{"formula": "In1 Ni2 Sc2", "sg": "#127", "case": "neutral missing Ni atom, 30-atom cell, from the pure elements", "xc": "GGA-PBE", "remark": "doubtful: it includes the strain energy of another functional's geometry", "formation energy [eV]": 0.76}
{"formula": "La3 Nb1 O7", "sg": "#63", "xc": "r²SCAN", "E_form [eV per atom]": -3.65}